First-principles data

We ran mBEEF on a thin (010)-oriented layer of tantalum platinum silicide (TaPt2Si3) (about 9 Å thick (on the ordered crystal's own axes), with V for the outermost Ta) and found that its density of states within about 0.2 eV of the Fermi level is 0.427 states/eV per atom.